DFT results

[DFT (PBEsol)] MgFe2 (space group P63/mmc): density of electronic states g(E) within roughly 0.4 eV on either side of the Fermi level = 1.002 states/eV per atom, spin polarization around the Fermi energy = -8.98 %, maximum spin magnetic moment on a single atom = 1.720 Bohr magnetons